Computed values

1. ordered Cd0.4Zn0.6S (Cm, monoclinic), (010) surface, film thickness 7.8 Å: HSE surface energy 0.41 J/m2
2. Au3Bi5Sb (P31m, trigonal), neutral V_{Bi} (3-fold site), 27-atom supercell: GGA-PBEsol mean outward shift of the defect site's first shell of neighbours -0.011 Å, largest shift of a host atom 0.159 Å
3. CoPt3 (R-3m): HSE computed band gap 0.00 eV
4. Hf2MgO5 (Cmc21, orthorhombic), neutral H_{i}, 32-atom supercell: r²SCAN net spin moment of the cell 1 μB, largest spin moment on one atom 0.102 μB
5. FeY4Zn3 (P4/mmm, tetragonal), neutral Zn_{Fe}, 32-atom supercell: HISS (remark: doubtful: the cells may be in different spin or electronic states, so their differences needn't come from the stated change) density of states within about 0.4 eV of the Fermi level 0.564 states/eV per atom, spin polarisation near the Fermi level 0.29 %, net spin moment of the cell 5.219 μB, largest spin moment on one atom 2.876 μB
6. Pb7RuSn (P-6, hexagonal): HISS (remark: doubtful: the cell and its end members may not have kept one structure) energy of mixing from RuSn8 and RuPb8 in the P-62m structure 30.54 meV/atom
7. Ir2Rh (P4/mmm, tetragonal), neutral Ir_{Rh}, 54-atom host supercell, Ir-rich regime: HSE (remark: doubtful: it includes the strain energy of another functional's geometry) defect formation energy -0.09 eV
8. Co3ZnGa2 (P4/mmm): HSE density of states within about 0.4 eV of the Fermi level 0.221 states/eV per atom